Within HSE06, on the structure from r²SCAN, VZr₁₁O₂₄ (P1, triclinic) is found to have an electronic permittivity of 4.61. Ga2SiS (I-42d) was studied in DD-RSH-CAM with spin-orbit coupling, where its calculated band gap equals 2.1 eV. ReTi₂B₂ (P4/mbm, tetragonal) was studied in the bands' velocities (r²SCAN, with PBEsol's spin-orbit correction), where its plasma energy in r2SCAN equals 3.78 eV. Within r²SCAN+U, V₂Ti₂O₇ (C2/m, monoclinic) is found to have a largest atomic moment of 1.53 μB, a magnetisation of 0.00 T and a lead of parallel spins over the best other order of -3 meV per magnetic atom. CdBaO₂ (Pnma, orthorhombic) (temperature: 300, carriers: electrons, doping: 19) was studied in strained cells' stresses (r²SCAN+rVV10), where its longitudinal modulus, as AMSET was given it equals 155 GPa. GaZnAgTe₃ (Cm, monoclinic) was studied in HSEsol, where its calculated least direct gap equals 0.93 eV, its density equals 5.95 g/cm³ and its energy above competing phases equals 17 meV/atom. Ag₂Cu₅ (I4/mmm, tetragonal) was studied in r²SCAN, with independent particles, where its film's extinction coefficient k at 248 nm equals 1.79 and its film's refractive index n at 248 nm equals 1.46. When ZnS (F-43m) is measured, the band gap is 3.7 eV (zincblende, 300 K). Within DD-RSH-CAM with spin-orbit coupling, zinc-blende ZnS (F-43m, cubic) is found to have a calculated band gap of 4.0 eV. iron(II) titanate (P-1, triclinic) was studied in r²SCAN+U (remark: with a line 98% as strong at 527 cm⁻¹), where its strongest infrared line equals 283 cm⁻¹. Within ensemble Monte Carlo (on r²SCAN's valleys corrected by HSE06), hafnium triselenide (P2₁/m, monoclinic) (remark: with couplings borrowed from higher states) is found to have an electron mobility along the field by Monte Carlo of 150 cm²/(V s), a mean energy of electrons at 100 kV/cm of 0.076 eV, a mean velocity of electrons over their first 50 nm at 100 kV/cm of 0.99 10⁷ cm/s and a drift velocity of electrons at 100 kV/cm of 0.99 10⁷ cm/s. V₂In₂O₇ (C2/m, monoclinic) was studied in HSE06, on the structure from r²SCAN+U, where its electronic permittivity in HSE06 equals 5.41. Ca₂SrSi₆ (C2/m, monoclinic) was studied in r²SCAN, where its density equals 2.80 g/cm³, its energy above competing phases equals 18 meV/atom, its cohesive energy equals 4.18 eV/atom and its states at Fermi level equals 0.16 per eV per atom. Within isotropic Eliashberg theory in r²SCAN, Zn₂Zr₄O (C2/m, monoclinic) is found to have a superconducting temperature by isotropic Eliashberg theory of 6.2 K. Within r²SCAN+rVV10, Fe₂Ho₂Si₂C (C2/m, monoclinic) is found to have a density of 7.94 g/cm³, an energy above competing phases of -42 meV/atom and a states at Fermi level of 0.34 per eV per atom. ordered Cd₀.₇₅Zn₀.₂₅S (P-43m, cubic) was studied in Boltzmann equation in r²SCAN+rVV10, where its share of the lattice thermal conductivity that is tunnelling between modes at 300 K by the Boltzmann equation in r2SCAN equals 2.14 %, its ratio of the best direction's lattice thermal conductivity to the worst's at 300 K by the Boltzmann equation in r2SCAN equals 1.00, its lattice thermal conductivity in its worst direction at 300 K by the Boltzmann equation in r2SCAN equals 9.38 W/(m K), its mean width of the phonons, as a share of their frequency, at 300 K by the Boltzmann equation in r2SCAN equals 0.85 % and its mean lattice thermal conductivity in r2SCAN with dispersion forces at 300 K equals 9.38 W/(m K). Within Boltzmann equation in r²SCAN+U, V₄ZnCu₃O₁₄ (P1, triclinic) is found to have a share of the lattice thermal conductivity that is tunnelling between modes at 300 K by the Boltzmann equation in r2SCAN+U of 42.50 % and a mean width of the phonons, as a share of their frequency, in r2SCAN+U at 300 K of 5.7 %. Within r²SCAN+rVV10, SnY₂Te₄ (C2/m, monoclinic) is found to have a density of 5.46 g/cm³, an energy above competing phases of 55 meV/atom and a cohesive energy of 4.40 eV/atom. Within r²SCAN+U, Cu₂VO₇As (Cc, monoclinic) is found to have a density of 4.22 g/cm³ and an energy above competing phases of 3 meV/atom. Within r²SCAN+rVV10, SnCs₂Te₂Se (C2/m, monoclinic) is found to have a bulk modulus of 11 GPa. perovskite calcium zirconium sulfide (Pnma, orthorhombic) was studied in r²SCAN, where its density equals 3.39 g/cm³, its energy above competing phases equals 29 meV/atom and its cohesive energy equals 5.36 eV/atom. GaAgCa₂Te₄ (I-42m, tetragonal) was studied in r²SCAN+rVV10, where its formation energy equals -0.9 eV/atom. Within Eliashberg theory (on r²SCAN's linear response, with PBEsol's spin-orbit correction), Y2PtSe (Cmcm) is found to have a Sommerfeld coefficient γ in r2SCAN, with any correction for spin-orbit coupling of 7.43 mJ/(mol K²), a superconducting temperature by anisotropic Eliashberg theory in r2SCAN, with any correction for spin-orbit coupling of 0.3 K, an electron-phonon coupling λ of 0.43, a superconducting temperature by isotropic Eliashberg theory of 0.3 K, a London penetration depth without defects in r2SCAN, with any correction for spin-orbit coupling of 85 nm and a coherence length without defects in r2SCAN, with any correction for spin-orbit coupling of 1213 nm. Within r²SCAN+U+rVV10, Sn₄Cu₃SrO₁₂ (Im-3, cubic) is found to have a largest atomic moment of 0.70 μB, a magnetisation of 0.15 T and a lead of parallel spins over the best other order of 1 meV per magnetic atom. Within r²SCAN with the coupling to phonons, Cu₂NdGe₂ (I4/mmm, tetragonal) is found to have a Sommerfeld coefficient γ in r2SCAN of 3.56 mJ/(mol K²).